Calculated properties

| Formula | Theory | Shortest adsorbate-to-substrate C–Pt bond distance [Å] | Largest C-C bond length inside the adsorbate [Å] | r_max(C–H), adsorbate-internal bonds [Å] |
|---|---|---|---|---|
| CH2CHCHC/Pt(111) adsorption system | rev-vdW-DF2 | 1.96 | 1.47 | 1.10 |